Calculated properties

r2SCAN gives diffusion of the N self-interstitial along the (10-13) twin boundary in WC-type TaN (remark: not checked against measurements) a ΔE_seg (reference: same defect in bulk TaN, negative = segregation favored) of -4.40 eV.